Calculated properties

compound	case	functional	remark	binding energy with respect to a gas-phase OH radical, positive when bound, with charge q = 0 before and after [eV]	binding energy (positive if bound) relative to a free OH radical (Fermi level at the VBM of Si0.5Ge0.5) [eV]	binding energy (positive if bound) relative to a free OH radical (Fermi level at mid-gap of Si0.5Ge0.5) [eV]	binding energy (positive if bound) relative to a free OH radical (Fermi level at the CBM of Si0.5Ge0.5) [eV]
a Si dangling bond (backed by one Ge, one O and one Si) with added OH near the interface of HfO2/SiO2 on Si0.5Ge0.5(001) strained to Si	0.6 Å into the Si0.5Ge0.5 from interface 1, the upper (001) face of Si0.5Ge0.5 against SiO2	DFT-HSE06	one site in one model; the site was built around H, so may be tight; a lower structure may be missing; not checked against measurements	4.85	4.85	4.85	4.85